Simulation summary

crystal & symmetry & system & theory & remark & result \\
\hline
amorphous In-Ga-Zn oxide (In:Ga:Zn = 1:1:2) & - & O atom (neighbours Ga at 1.84 Å (which has 4 O), Zn at 2.03 Å (4 O), In at 2.22 Å (5 O), Zn at 2.25 Å (4 O); 3.79 Å from the defect) at an O vacancy holding one H (charge -1; as H on metal; the missing O was bonded to 2 In and 2 Zn; nearest metals Zn at 1.6 Å, In at 1.9 Å, Zn at 2.3 Å, In at 2.8 Å and Zn at 3.5 Å) & r²SCAN ΔSCF & not checked against measurements; a learned potential made the glass; metals trap two of the electrons, and in HSE06 such forms are almost never as stable as charge +1; without the cell's charged background, about 0.2 eV higher per unit of positive charge & XPS chemical shift ΔEb of the O 1s level relative to its mean in the defect-free film 0.36 eV \\
amorphous 5:1:3 indium-gallium-zinc oxide & - & O atom (neighbours Zn at 1.84 Å (which has 4 O), In at 2.07 Å (5 O), In at 2.12 Å (5 O); 3.06 Å from the defect) at an O vacancy holding one H (charge +1; as H on metal; the missing O was bonded to 3 In and 1 Zn; nearest metals In at 1.9 Å, In at 2.5 Å, In at 2.5 Å, Zn at 2.6 Å and In at 3.3 Å) & r²SCAN ΔSCF & not checked against measurements; a learned potential made the glass; includes a lasting rearrangement of the glass; without the cell's charged background, about 0.2 eV higher per unit of positive charge & XPS chemical shift ΔEb of the O 1s level relative to its mean in the defect-free film -0.70 eV \\
low-density a-InGaZnO4 (ρ = 5.53 g/cm³) & - & O atom (neighbours Ga at 1.80 Å (which has 4 O), Zn at 2.06 Å (4 O), In at 2.17 Å (6 O)), defect-free, quenched sample 1 & r²SCAN ΔSCF & not checked against measurements; a learned potential made the glass & XPS chemical shift ΔEb of the O 1s level relative to its mean in the defect-free film 0.00 eV \\
non-crystalline Al2O3 on the (-201) plane of beta-phase Ga2O3 & - & O atom (bonded to 3 Al at 1.78 to 1.93 Å; 2.3 Å from the defect's centre; 4.6 Å into the amorphous Al2O3 from the interface) at an O vacancy (charge 0; 5.4 Å into the amorphous Al2O3 from the interface) in a stack & PBEsol ΔSCF on HSE06 geometries & atoms' shifts narrowly missed their lab check; one small model of the interface; the glass has partly ordered & O 1s chemical shift relative to the same atom in the absence of the defect -0.49 eV; O 1s core-level shift in the initial-state approximation, with respect to the same atom in the absence of the defect -0.42 eV; final-state relaxation contribution to the O 1s BE shift vs. the same atom with no defect -0.07 eV \\
amorphous In-Ga-Zn oxide (In:Ga:Zn = 1:2:1) & - & O atom (neighbours Ga at 1.87 Å (which has 4 O), In at 2.11 Å (5 O), In at 2.22 Å (6 O), In at 2.58 Å (4 O); 2.07 Å from the defect) at an O vacancy (charge 0; the missing O was bonded to 3 In and 1 Ga; nearest metals In at 1.3 Å, Ga at 2.0 Å, In at 2.4 Å, In at 2.5 Å and Zn at 3.1 Å) & HSE06 ΔSCF on r²SCAN geometries & not checked against measurements; a learned potential made the glass & XPS chemical shift ΔEb of the O 1s level relative to its mean in the defect-free film 0.26 eV \\
(001)Si/SiO2 structure (model no. 3) & - & O atom (bonded to 2 Si at 1.60 Å with an angle of 162°; 3.2 Å from the defect's centre; 2.2 Å into the amorphous SiO2 from the interface) at a Si dangling bond (backed by three Si) with added F (charge 0; 0.1 Å into the Si from the interface) in a stack & HSE06 ΔSCF & atoms' shifts narrowly missed their lab check; one small model of the interface & O 1s chemical shift relative to the same atom in the absence of the defect -0.11 eV \\
a-Al2O3/a-InGaZnO4 stack & - & O atom (bonded to 1 Si at 1.63 Å, 1 Al at 2.03 Å and 1 Ga at 2.03 Å; bonded to the added Si; 0.9 Å into the amorphous InGaZnO4 from the interface) at Si on Ga's site with added H (charge +2; 2.2 Å into the amorphous InGaZnO4 from the interface) in a stack & r²SCAN ΔSCF on HSE06 geometries & atoms' shifts narrowly missed their lab check; one small model of the interface; includes a wider rearrangement of the stack & O 1s chemical shift from the average binding energy in the bulk-like region of the amorphous InGaZnO4 in the absence of the defect 1.39 eV \\
HfO2/N-incorporated SiO2 on (001) silicon & - & O atom (bonded to 2 Si at 1.62 to 1.71 Å with an angle of 148°; 1.7 Å from the defect's centre; at the Si/SiO2 interface at the channel's lower face) at a Si dangling bond (backed by two Si and one O) (charge -1; at the Si/SiO2 interface at the channel's lower face) in a stack & HSE06 ΔSCF & atoms' shifts narrowly missed their lab check; one small model of the interface & O 1s chemical shift relative to the same atom in the absence of the defect -1.10 eV \\
bare hexagonal La2O3(0001) & - & surface O atom (bonded to 4 La; 0.7 Å below the adsorbate-free surface's top heavy atom) beside reacted MeOH (split into CH3O (on La) and H (on La and O)), coverage 0.83 per nm² & HSE06 ΔSCF on r²SCAN+rVV10 geometries & its lab check passed, but had no case like this; the substrate's O line converged slowly; other products may be lower; a little less sure, as it converged slowly & O 1s relative binding energy (substrate line set to zero) -0.02 eV \\
amorphous oxide of In and Ga in the atomic ratio 1:2 & - & O atom (of a hydroxyl; neighbours Ga at 1.87 Å (which has 4 O), In at 2.17 Å (6 O); H at 1.016 Å; 1.02 Å from the defect) at interstitial H (charge +1; as a hydroxyl; nearest metals Ga at 2.3 Å, In at 2.5 Å, Ga at 2.7 Å, Ga at 2.8 Å and In at 3.1 Å) & r²SCAN ΔSCF & a learned potential made the glass; without the cell's charged background, about 0.2 eV higher per unit of positive charge & XPS chemical shift ΔEb of the O 1s level relative to its mean in the defect-free film 1.17 eV \\
m-hafnium dioxide & - & O_i-Sn_Hf, charge 0, on the O site with 3 Hf at 2.04 to 2.14 Å, atom: O with 1 O at 1.49 Å and 3 Hf at 2.17 to 2.88 Å, part of the defect & PBEsol ΔSCF on r²SCAN geometries & such values missed their lab check & O 1s core-level shift with respect to the site-averaged pristine bulk value 1.78 eV \\
zinc-blende GaAs & F-43m & B on Ga's site next to O on As's site, charge +1, atom: O with 1 B at 1.32 Å and 1 Ga at 1.99 Å, part of the defect & PBEsol ΔSCF on r²SCAN geometries & such values missed their lab check; one k-point can split like atoms by about 0.3 eV; less sure, as charge may have moved towards the hole & O 1s core-level shift with respect to O_As in the +1 charge state 0.33 eV \\